We ran PBEsol on CoFe6 (#148) and found that its magnetic moment is 2.20 μB/atom.

When a Sb dopant on a P site in Sc6P2S3O (#2) (substituted fraction x = 1/6) is calculated with PBEsol, the substitution energy is 2.39 eV.

We ran r²SCAN on the (10-10) surface of Sc3Cu3SiGe2 (P-62m) (16.7 Å film) and found that its mean distance to the closest neighbouring atom is 2.570 angstrom, its film thickness t from the outermost nuclear positions is 15.74 angstrom and its minimum interatomic distance is 2.437 angstrom.

We ran LDA on Hf3TaS2Se6 (P2/m) and found that its electronic DOS in a window of about ±0.4 eV centered on the Fermi energy is 0.309 states/eV per atom.

When AgPdZr (11-20) (#194) (9.4-Å-thick slab) is calculated with HSE06 (remark: doubtful: it includes the strain energy of another functional's geometry), the specific surface energy is 1.43 J m-2.

When SnNiSc (100) (#62) (13.2-Å-thick slab) is calculated with HSE06, the electronic DOS in a window of about ±0.2 eV centered on the Fermi energy is 0.300 states/eV per atom.

When RbBS2 (10-11) (#167) (11.2-Å-thick slab) is calculated with MS1, the conduction band minimum below the vacuum level is 2.22 eV.

We ran HSE06 on Hf2N2Se (11-20) (#194) (3.6-Å-thick slab) and found that its mean distance to the closest neighbouring atom is 2.152 angstrom, its film thickness t from the outermost nuclear positions is 2.999 angstrom and its minimum interatomic distance is 2.015 angstrom.

We ran optB88-vdW on a neutral Ta vacancy in TaNb2N3 (Imm2) (24-atom cell) and found that its electronic DOS in a window of about ±0.4 eV centered on the Fermi energy is 0.292 states/eV per atom.

We ran PBEsol on InRh4Sr2As3 (#115) and found that its electronic DOS in a window of about ±0.4 eV centered on the Fermi energy is 0.589 states/eV per atom.

We ran PBEsol on NiZrSi2 (#63) and found that its formation energy is -0.84 eV atom⁻¹.

We ran PBEsol on AlIn2Sb3 (#36) and found that its electronic DOS in a window of about ±0.4 eV centered on the Fermi energy is 0.355 states/eV per atom.